reaction MoH2Cp2* → MoH2(cyclo[CCHCHCHCH])(Cp)* + H* on Mo(321) precovered with 1.8 (Cp) per nm², cell cross-section 1.67 nm^2
functional: rev-vdW-DF2
TS C···H distance (bond cleavage): 1.57 Å
magnitude of the TS imaginary frequency with the slab atoms held fixed: 1035 cm⁻¹
transition-state net Bader charge of the adsorbate: -2.38 e
ZPE correction to E_a,fwd: -0.11 eV

reaction Ru(tmm)(CO)3* → Ru(CH2C(CH)CH2)(CO)3* + H* on Ru(10-15) precovered with 11.8 H per nm², 1.69 nm² cell, tmm: trimethylenemethane
functional: rev-vdW-DF2
TS C···H distance (bond cleavage): 1.63 Å
magnitude of the TS imaginary frequency with the slab atoms held fixed: 799 cm⁻¹
transition-state net Bader charge of the adsorbate: -1.23 e
ZPE correction to E_a,fwd: -0.15 eV